Computed values

alpha-aluminium oxide in R-3c, rhombohedral, vacancy-yttrium pair (V_Al–Y_Al), charge 0, spin 1/2, about C1 symmetry, nucleus: Al with 6 O at 1.82 to 2.00 Å, 1.87 Å from the atom with the most spin by HSE06 (remark: a lower, rearranged state exists; the isotropic part lacks core polarization) → isotropic ²⁷Al HFCC -24.1 MHz, b(²⁷Al) = (A∥ − A_iso)/2 1.25 MHz
w-aluminium nitride, oxygen-gallium pair (O_N–Ga_Al), charge 0, spin 1/2, about Cs symmetry, nucleus: Al with 4 N at 1.89 to 1.90 Å, 5.34 Å from the atom with the most spin, mean of 2 alike by r2SCAN on HSE06 geometries (remark: this charge is never the stable one; the isotropic part lacks core polarization) → isotropic ²⁷Al HFCC 7.55 MHz, b(²⁷Al) = (A∥ − A_iso)/2 0.40 MHz